Calculated properties

[r2SCAN+rVV10] LuYCl6 in P-6: crystal density = 4.25 g/cm^3, E_hull (compound itself excluded from the hull) = 27 meV atom⁻¹, cohesive energy = 4.73 eV atom⁻¹
[r2SCAN+rVV10] CrSeCl in Pmmn: crystal density = 4.31 g/cm^3, E_hull (compound itself excluded from the hull) = 21 meV atom⁻¹, cohesive energy = 3.75 eV atom⁻¹
[r²SCAN] NbNS in Pmmn: crystal density = 4.29 g/cm^3, E_hull (compound itself excluded from the hull) = 52 meV atom⁻¹
[GGA-PBEsol] TcCoNi in Pnma: crystal density = 10.52 g/cm^3, density of states at the Fermi level = 0.90 per eV per atom
[GGA-PBE] KF3 in Im-3: crystal density = 1.81 g/cm^3, E_hull (compound itself excluded from the hull) = 240 meV atom⁻¹, cohesive energy = 2.34 eV atom⁻¹, density of states at the Fermi level = 0.95 per eV per atom
[r²SCAN] LuPb3 in I4/mmm: crystal density = 11.72 g/cm^3, E_hull (compound itself excluded from the hull) = 39 meV atom⁻¹, cohesive energy = 3.42 eV atom⁻¹, density of states at the Fermi level = 0.54 per eV per atom
[r²SCAN] Ba3W2O9 in R-3c: crystal density = 7.36 g/cm^3, E_hull (compound itself excluded from the hull) = 0 meV atom⁻¹, cohesive energy = 6.32 eV atom⁻¹
[r²SCAN] MgCu4Si in F-43m: crystal density = 6.50 g/cm^3, cohesive energy = 3.67 eV atom⁻¹, density of states at the Fermi level = 0.15 per eV per atom
[r2SCAN+rVV10] AuGaTe2 in I-42d: crystal density = 7.32 g/cm^3, E_hull (compound itself excluded from the hull) = 34 meV atom⁻¹, cohesive energy = 3.19 eV atom⁻¹, density of states at the Fermi level = 0.00 per eV per atom
[GGA-PBE] RhAl3 in Pm-3n: crystal density = 5.15 g/cm^3, E_hull (compound itself excluded from the hull) = 65 meV atom⁻¹, cohesive energy = 4.59 eV atom⁻¹, density of states at the Fermi level = 0.18 per eV per atom
[r²SCAN] MnAgAs in P6_3mc: crystal density = 7.08 g/cm^3, E_hull (compound itself excluded from the hull) = 181 meV atom⁻¹, cohesive energy = 3.11 eV atom⁻¹
[r²SCAN] Rb2PtS2 in Immm: crystal density = 5.41 g/cm^3, E_hull (compound itself excluded from the hull) = -101 meV atom⁻¹, cohesive energy = 3.72 eV atom⁻¹
[r²SCAN] YCo4B in P6/mmm, spin-restricted: crystal density = 7.86 g/cm^3, cohesive energy = 4.94 eV atom⁻¹, density of states at the Fermi level = 1.083 per eV per atom
[r²SCAN] TlAlF6 in Imma: crystal density = 3.91 g/cm^3, E_hull (compound itself excluded from the hull) = 50 meV atom⁻¹, cohesive energy = 4.26 eV atom⁻¹
[GGA-PBE] D019 Ti3Sn: crystal density = 6.04 g/cm^3, E_hull (compound itself excluded from the hull) = -36 meV atom⁻¹, cohesive energy = 5.05 eV atom⁻¹, density of states at the Fermi level = 1.16 per eV per atom; vs observed: density = 6 g/cm³
[r²SCAN] zinc-blende calcium monoselenide: crystal density = 2.80 g/cm^3, cohesive energy = 4.32 eV atom⁻¹; vs observed: CaSe (B1, Fm-3m): density = 3.77 g/cm³; CaSe (Fm-3m): cohesive energy = 191 kcal/mol (298 K)
[r²SCAN] Li3Zr5N7 in P3m1: crystal density = 5.51 g/cm^3, E_hull (compound itself excluded from the hull) = 51 meV atom⁻¹, density of states at the Fermi level = 0.18 per eV per atom
[r2SCAN+rVV10] NiFeO2(OH)2 in P1: crystal density = 4.86 g/cm^3, E_hull (compound itself excluded from the hull) = 16 meV atom⁻¹, cohesive energy = 4.52 eV atom⁻¹
[r2SCAN+U] Ni2AuF6 in C2/m: crystal density = 6.14 g/cm^3
[r²SCAN] KAgReCl6 in P42/mmc: crystal density = 3.54 g/cm^3, E_hull (compound itself excluded from the hull) = 48 meV atom⁻¹, cohesive energy = 3.25 eV atom⁻¹
[r²SCAN] Eu2CuBe3Ge4 in P-4m2: crystal density = 6.87 g/cm^3, E_hull (compound itself excluded from the hull) = 27 meV atom⁻¹, cohesive energy = 3.90 eV atom⁻¹, density of states at the Fermi level = 0.37 per eV per atom
[r2SCAN+U] NaCr2O5 in C2/c: crystal density = 3.70 g/cm^3, E_hull (compound itself excluded from the hull) = 73 meV atom⁻¹, density of states at the Fermi level = 0.27 per eV per atom
[r²SCAN] Li2MgH4 in Pbam: crystal density = 1.07 g/cm^3, E_hull (compound itself excluded from the hull) = 20 meV atom⁻¹, cohesive energy = 2.39 eV atom⁻¹
[r²SCAN] CaGa4 in C2/m: crystal density = 5.34 g/cm^3, E_hull (compound itself excluded from the hull) = -27 meV atom⁻¹, cohesive energy = 3.11 eV atom⁻¹, density of states at the Fermi level = 0.15 per eV per atom